Computed values

BaAg2GeSSe3 (P1), under uniaxial strain of +2% in the [100] direction, other dimensions fixed by PBEsol => lowest zone-center optical phonon frequency (negative if imaginary) 30.80 1/cm
Cu2InGaS4 (I-4), under +5.4% shear between [001] and [110] by PBEsol => lowest zone-center optical phonon frequency (negative if imaginary) 75.49 1/cm
TaMoIr2 (I-4m2) by PBEsol => lowest zone-center optical phonon frequency (negative if imaginary) 109.8 1/cm
CaTlSeBr (R3m) by LDA => lowest zone-center optical phonon frequency (negative if imaginary) 56.46 1/cm, one-third of the trace of the high-frequency dielectric tensor 5.752, zero-frequency electronic refractive index (directional average) 2.398
Ir3In (Pm-3m), on the lattice of Pt3In by HSE06 => lowest zone-center optical phonon frequency (negative if imaginary) 79.33 1/cm
Cd2Mn3SSe4 (R3m) by r2SCAN (remark: not the ground state) => lowest zone-center optical phonon frequency (negative if imaginary) 25.99 1/cm
GaAl4N2P3 (I-4m2), -1.2% (001) biaxial strain by PBEsol => lowest zone-center optical phonon frequency (negative if imaginary) 82.19 1/cm
Si3C (Imm2) by r2SCAN => lowest zone-center optical phonon frequency (negative if imaginary) 75.87 1/cm
Ga2AlB3N2P4 (Cm) by PET-OMAD-S (machine-learned potential) => lowest zone-center optical phonon frequency (negative if imaginary) 91.71 1/cm
Cu3Au-type PtCu3, uniaxial strain ∥ [110]: +1% by BLYP => lowest zone-center optical phonon frequency (negative if imaginary) 110.7 1/cm
chalcopyrite copper aluminum disulfide, -1.5% (110) biaxial strain by HISS => lowest zone-center optical phonon frequency (negative if imaginary) 81.49 1/cm
Sn2Sc2Te5 (P-3m1) by rVV10 => lowest zone-center optical phonon frequency (negative if imaginary) 31.92 1/cm
Ag4SrSb2 (R-3m) by PBEsol => lowest zone-center optical phonon frequency (negative if imaginary) 44.23 1/cm
Ba6TiO8 (Fm-3m) by PBEsol => lowest zone-center optical phonon frequency (negative if imaginary) 11.78 1/cm, one-third of the trace of the high-frequency dielectric tensor 4.285, zero-frequency electronic refractive index (directional average) 2.070, birefringence (n_e − n_o) 0.000
Fe7Al2 (P-3m1), pressure: 9 GPa by CHGNet 0.3.0 (machine-learned potential) => lowest zone-center optical phonon frequency (negative if imaginary) 87.86 1/cm
SnZrSi2O7 (C2), in the SnZrGe2O7 lattice by HSE06 => lowest zone-center optical phonon frequency (negative if imaginary) -41.23 1/cm
Ga2SbP (I-42d) by HSE06 => lowest zone-center optical phonon frequency (negative if imaginary) 74.94 1/cm
VNO2F6 (Cmmm), pressure: 1 GPa by PET-OMat-S+D3(BJ) (machine-learned potential) => lowest zone-center optical phonon frequency (negative if imaginary) 51.85 1/cm
VTiWSi6 (P2) by PBEsol => lowest zone-center optical phonon frequency (negative if imaginary) 142.6 1/cm, electron-phonon coupling strength λ 0.374, mean free path of electrons at 300 K 6.614 nm
Pd2Ag3 (C2/m) by r2SCAN => lowest zone-center optical phonon frequency (negative if imaginary) 113.2 1/cm
La2InGe (P4/mmm) by HSE06 => lowest zone-center optical phonon frequency (negative if imaginary) 59.00 1/cm
Sr2Ag2HfSe5 (C2/m) by r2SCAN => lowest zone-center optical phonon frequency (negative if imaginary) 18.91 1/cm
ScMoN3 (Ama2), +4.5% biaxial strain in the (100) plane by r2SCAN => lowest zone-center optical phonon frequency (negative if imaginary) -85.01 1/cm
Ba2SrSnO (P4/mmm) by HSE06 => lowest zone-center optical phonon frequency (negative if imaginary) 55.16 1/cm
Cr2CP2 (R-3m) by r2SCAN+D3(BJ) => lowest zone-center optical phonon frequency (negative if imaginary) 163.8 1/cm
GaSiO3 (P-31m), +2.25% shear strain between [0001] and [11-20] by PBEsol => lowest zone-center optical phonon frequency (negative if imaginary) 182.1 1/cm, one-third of the trace of the high-frequency dielectric tensor 3.556, zero-frequency electronic refractive index (directional average) 1.886
Y3Ru2Cd (P4/mmm) by PBEsol => lowest zone-center optical phonon frequency (negative if imaginary) 62.75 1/cm, ρ_c (phonon-limited, 300 K) 17.58 μΩ·cm, mean free path of electrons at 300 K 8.864 nm
AlB4P3As2 (R3m) by PBEsol => lowest zone-center optical phonon frequency (negative if imaginary) 83.52 1/cm
Ga3Al3TeSe2S3 (P31m) by r2SCAN+D3(BJ) => lowest zone-center optical phonon frequency (negative if imaginary) 68.10 1/cm
GaAl3AsSb3 (Amm2), pressure: 2 GPa by r2SCAN => lowest zone-center optical phonon frequency (negative if imaginary) 49.06 1/cm
Co4NbV3 (I4/mmm) by SevenNet-0 (machine-learned potential) => lowest zone-center optical phonon frequency (negative if imaginary) -71.64 1/cm
NaSnAs (P6_3mc) by PBEsol+D3(BJ) => lowest zone-center optical phonon frequency (negative if imaginary) 41.68 1/cm